With DD-r²SCAN, we obtain for a complex of a zirconium substitutional on silicon and an oxygen-site vacancy in alpha-quartz SiO<sub>2</sub> in P3<sub>2</sub>21, #154 (total magnetization (μB): 0 for q = 0, 1 for q = -1) a generalized coordinate change ΔQ, charge states 0/-1 of 2.34 amu^½ Å and a maximum displacement of any atom between the q = 0 and q = -1 geometries of 0.20 Å.

Calculations on interstitial O near the interface of SiO2 on GaN(1-100) (0.7 Å into the amorphous SiO2 from interface 1, bonded to 2 Ga + 1 Si at charge +2, bonded to 1 Ga + 1 Si at charge -2) with HSE06 hybrid DFT (remark: one site in one model; this method missed its lab check; includes rebonding) yield an offset ΔQ of the potential energy minima in the configuration coordinate diagram, 0/-2 of 8.5 amu^½ Å.

With HSE06 hybrid DFT, we obtain for a carbon substitutional on oxygen in corundum (Al<sub>2</sub>O<sub>3</sub>) (overall spin moment 1 μB when the defect charge is -1, 0 μB when it is -2, metastable arrangement when it is -1) a generalized coordinate change ΔQ, charge states -1/-2 of 1.56 amu^½ Å and a maximum displacement of any atom between the q = -1 and q = -2 geometries of 0.12 Å.

With HSE06 hybrid DFT, we obtain for a complex of an iron substitutional on gallium and a zinc substitutional on gallium in GaN (gallium nitride) (overall spin moment 4 μB when the defect charge is 0, 5 μB when it is -1, metastable arrangement when it is 0) a generalized coordinate change ΔQ, charge states 0/-1 of 1.13 amu^½ Å and a maximum displacement of any atom between the q = 0 and q = -1 geometries of 0.08 Å.

With r2SCAN meta-GGA, we obtain for a complex of a zinc substitutional on aluminum and an aluminum-site vacancy in AlN (aluminum nitride) (total magnetization (μB): 3 for q = -1, 2 for q = -2) (remark: the spin is unsure; the pair isn't bound at some charges) a generalized coordinate change ΔQ, charge states -1/-2 of 0.89 amu^½ Å and a maximum displacement of any atom between the q = -1 and q = -2 geometries of 0.07 Å.

Calculations on N on O's site next to a vacancy of O in β-Ga2O3 in C2/m (on the O site with 3 Ga neighbours at a mean 1.91 Å and the O site with 4 Ga neighbours at a mean 2.01 Å, net spin 0 μB at charge +1 and 1 μB at charge 0, in a metastable form at charge +1) with HISS (remark: one charge is never the lowest (negative U)) yield a generalized coordinate change ΔQ, charge states +1/0 of 8.52 amu^½ Å and a maximum displacement of any atom between the q = +1 and q = 0 geometries of 0.96 Å.

Calculations on a complex of a nitrogen substitutional on oxygen and antisite zinc on the gallium sublattice in InGaZnO<sub>4</sub> (indium gallium zinc oxide) in P2/m, #10 (cations ordered, O site, first shell of 1 Ga + 3 In with mean distance 2.15 Å, m<sub>tot</sub> = 1 μB at q = +3 and 2 μB at q = +2, metastable (not lowest-energy) state at q = +2) with HSE06 hybrid DFT (remark: it has rearranged away from the named sites; an unsure charge correction) yield a generalized coordinate change ΔQ, charge states +3/+2 of 3.97 amu^½ Å and a maximum displacement of any atom between the q = +3 and q = +2 geometries of 0.21 Å.

Calculations on a complex of antisite silicon on the nitrogen sublattice and a hydrogen interstitial in β-Si<sub>3</sub>N<sub>4</sub> (3-coordinate N site, mean N–Si bond length 1.74 Å, spin-only moments 1 μB (charge -1) and 0 μB (charge -2), charge -1 in a higher-lying local minimum) with DD-r²SCAN (remark: one charge is never the lowest (negative U); the pair isn't bound at some charges) yield a generalized coordinate change ΔQ, charge states -1/-2 of 2.80 amu^½ Å and a maximum displacement of any atom between the q = -1 and q = -2 geometries of 0.39 Å.

Calculations on Pt on Mg's site in MgO in Fm-3m (net spin 1 μB at charge -1 and 0 μB at charge -2) with HSE06 hybrid DFT yield a generalized coordinate change ΔQ, charge states -1/-2 of 12.39 amu^½ Å and a maximum displacement of any atom between the q = -1 and q = -2 geometries of 0.83 Å.

Calculations on interstitial O near the interface of amorphous Al2O3 on amorphous In3GaZn2O8 (2.3 Å into the amorphous Al2O3 from interface 1, bonded to 2 O at charge +2, bonded to 1 Al + 1 In + 1 Zn at charge -2) with HSE06 hybrid DFT (remark: one site in one model; the defect moves or rebonds away from this site; its depth differs with its charge; this method missed its lab check; includes rebonding) yield an offset ΔQ of the potential energy minima in the configuration coordinate diagram, 0/-2 of 18.8 amu^½ Å.

With HSE06 hybrid DFT, we obtain for Ti on Hf's site next to interstitial H in monoclinic HfO2 in P21/c (net spin 1 μB at charge -2 and 2 μB at charge -3) (remark: the pair isn't bound at some charges) a generalized coordinate change ΔQ, charge states -2/-3 of 1.63 amu^½ Å and a maximum displacement of any atom between the q = -2 and q = -3 geometries of 0.15 Å.

Calculations on Re on Cd's site in zinc-blende CdTe in F-43m (net spin 4 μB at charge +1 and 5 μB at charge 0, in a metastable form at charge +1) with r2SCAN meta-GGA yield a generalized coordinate change ΔQ, charge states +1/0 of 6.71 amu^½ Å and a maximum displacement of any atom between the q = +1 and q = 0 geometries of 0.18 Å.

With HISS, we obtain for P on Si's site next to a vacancy of Ge in zinc-blende SiGe in F-43m (an ordered alloy, net spin 0 μB at charge -1 and 1 μB at charge -2) (remark: the same atoms are lower as another defect) a generalized coordinate change ΔQ, charge states -1/-2 of 3.72 amu^½ Å and a maximum displacement of any atom between the q = -1 and q = -2 geometries of 0.40 Å.

With HISS, we obtain for a ruthenium interstitial in 4H-SiC in P6<sub>3</sub>mc, #186 (total magnetization (μB): 0 for q = +2, 1 for q = +1) a generalized coordinate change ΔQ, charge states +2/+1 of 1.05 amu^½ Å and a maximum displacement of any atom between the q = +2 and q = +1 geometries of 0.10 Å.

Calculations on a nitrogen substitutional on selenium in 2H-WSe<sub>2</sub> (total magnetization (μB): 1 for q = 0, 0 for q = -1) with HSE06 hybrid DFT yield a generalized coordinate change ΔQ, charge states 0/-1 of 0.78 amu^½ Å and a maximum displacement of any atom between the q = 0 and q = -1 geometries of 0.04 Å.

Calculations on a titanium-site vacancy in tetragonal SrTiO<sub>3</sub> (overall spin moment 1 μB when the defect charge is -1, 0 μB when it is -2, metastable arrangement when it is -1) with r2SCAN meta-GGA (remark: one charge is never the lowest (negative U); one charge would lose its carrier to a band; depends on the cell's size; may include a distortion of the host itself) yield a generalized coordinate change ΔQ, charge states -1/-2 of 2.72 amu^½ Å and a maximum displacement of any atom between the q = -1 and q = -2 geometries of 0.21 Å.

Calculations on a titanium substitutional on hafnium in HfZrO<sub>4</sub> (hafnium zirconium oxide) in Pc, #7 (total magnetization (μB): 0 for q = 0, 1 for q = -1) with HISS yield a generalized coordinate change ΔQ, charge states 0/-1 of 2.02 amu^½ Å and a maximum displacement of any atom between the q = 0 and q = -1 geometries of 0.18 Å.

Calculations on In on Zn's site next to a vacancy of O in wurtzite ZnO in P63mc (net spin 0 μB at charge +3 and 1 μB at charge +2, in a metastable form at charge +2) with HSE06 hybrid DFT (remark: one charge is never the lowest (negative U); the pair isn't bound at some charges) yield a generalized coordinate change ΔQ, charge states +3/+2 of 10.54 amu^½ Å and a maximum displacement of any atom between the q = +3 and q = +2 geometries of 0.89 Å.

Calculations on a nitrogen substitutional on sulfur in sphalerite (ZnS) (total magnetization (μB): 1 for q = 0, 0 for q = -1) with r2SCAN meta-GGA (remark: one charge would lose its carrier to a band) yield a generalized coordinate change ΔQ, charge states 0/-1 of 5.78 amu^½ Å and a maximum displacement of any atom between the q = 0 and q = -1 geometries of 0.64 Å.

Calculations on interstitial H near the interface of Al2O3 on In-terminated InAs(001) (7.1 Å into the InAs from interface 1, the upper cation-terminated (001) face of InAs against Al2O3, bonded to 1 As at charge +1, bonded to 1 In at charge -1) with HSE06 hybrid DFT (remark: one site in one model; one charge is only metastable; its depth differs with its charge; this method missed its lab check; includes rebonding) yield an offset ΔQ of the potential energy minima in the configuration coordinate diagram, +1/-1 of 12.4 amu^½ Å.

Calculations on a magnesium substitutional on boron in c-BN (total magnetization (μB): 2 for q = +1, 1 for q = 0) with HSE06 hybrid DFT yield a generalized coordinate change ΔQ, charge states +1/0 of 0.42 amu^½ Å and a maximum displacement of any atom between the q = +1 and q = 0 geometries of 0.04 Å.

With HSE06 hybrid DFT, we obtain for oxygen interstitial near the interface between orthorhombic Hf<sub>0.5</sub>Zr<sub>0.5</sub>O<sub>2</sub>(100) and amorphous SiO<sub>2</sub> (3.0 Å into the orthorhombic Hf0.5Zr0.5O2 from interface 2, bonded to 1 Hf + 2 Zr at charge +1, bonded to 1 Hf + 2 Zr at charge -2) (remark: one site in one model; includes a wider rearrangement of the stack; the defect moves or rebonds away from this site; its depth differs with its charge; this method missed its lab check; includes rebonding) an offset ΔQ of the potential energy minima in the configuration coordinate diagram, +1/0 of 14.2 amu^½ Å.

Calculations on H_i near a-SiO<sub>2</sub> on β-Ga<sub>2</sub>O<sub>3</sub>(-201) (5.2 Å into the β-Ga2O3 from interface 1, bonded to 1 O at charge +1, bonded to 1 Ga at charge -1) with HSE06 hybrid DFT (remark: one site in one model; its depth differs with its charge; this method missed its lab check; includes rebonding) yield an offset ΔQ of the potential energy minima in the configuration coordinate diagram, +1/-1 of 7.5 amu^½ Å.

With HSE06 hybrid DFT, we obtain for a complex of a germanium substitutional and a tellurium substitutional in Si (total magnetization (μB): 1 for q = +1, 0 for q = 0) (remark: depends on the cell's size) a generalized coordinate change ΔQ, charge states +1/0 of 0.39 amu^½ Å and a maximum displacement of any atom between the q = +1 and q = 0 geometries of 0.03 Å.